hydroxylated monoclinic ZrO2(-111), with 4.5 bridging OH per nm², reaction C2H5O* + H2O → EtOH + OH* at a full inhibitor layer of ethanol (bound by EtOH + OH* → C2H5O* + H2O; 4.5 per nm²), 1.33 nm² cell
functional: r²SCAN+rVV10
Bader atomic charge of the H atom taking part in the reaction, at the transition state: 0.63 e

bare (0001) face of ruthenium, reaction C8H20NSi* + H2O → SiMe2(nBu)(NMe2) + OH* at a full inhibitor layer of butyl(dimethylamino)dimethylsilane (bound by SiMe2(nBu)(NMe2) → SiC8H20N* + ½ H2; 1.9 per nm²), 1.57 nm² periodic slab model
functional: r²SCAN+rVV10
ΔZPE‡ relative to the separated reactants: -0.06 eV